DFT results

* BaNi$_3$Si$_2$ (space group P6$_3$/mmc, No. 194): r2SCAN modulus of rigidity 38.8 GPa, elastic modulus (E) 103 GPa, transverse contraction ratio 0.33, density ρ 6.09 g cm⁻³, bulk modulus (K) 96.5 GPa, elastic anisotropy index Aᵁ 0.82
* AgAl(SO$_4$)$_2$ (space group C2/m, No. 12): r2SCAN modulus of rigidity 26.1 GPa, elastic modulus (E) 67.7 GPa, transverse contraction ratio 0.30, density ρ 3.75 g cm⁻³, bulk modulus (K) 35.5 GPa, elastic anisotropy index Aᵁ 6.2
* Bi$_2$NiZrO$_6$ (space group P2$_1$/c, No. 14): r2SCAN+U modulus of rigidity 64.4 GPa, elastic modulus (E) 170 GPa, transverse contraction ratio 0.32, density ρ 8.54 g cm⁻³, bulk modulus (K) 156 GPa, elastic anisotropy index Aᵁ 0.12
* ScCo$_2$NiC (space group P4/mmm, No. 123): r2SCAN modulus of rigidity 89.6 GPa, elastic modulus (E) 232 GPa, transverse contraction ratio 0.29, density ρ 6.79 g cm⁻³, bulk modulus (K) 188 GPa, elastic anisotropy index Aᵁ 0.69